Simulation summary

compound; system; method; remark; quadrupole coupling C_Q of ⁷¹Ga [MHz]
a-InGaZnO₄ model prepared by cooling at 3 K/ps; "Ga atom (bonded to 4 O; 3.25 Å from the defect) at an O vacancy holding one H (charge +1; as H on metal; the missing O was bonded to 1 In and 2 Ga; nearest metals Ga at 1.5 Å, Ga at 2.0 Å, In at 2.5 Å, In at 3.2 Å and Ga at 3.6 Å)"; LAK on r2SCAN geometries; "such values missed their lab check; a learned potential made the glass; includes a lasting rearrangement of the glass; the sign means little, as η is near 1"; 21.8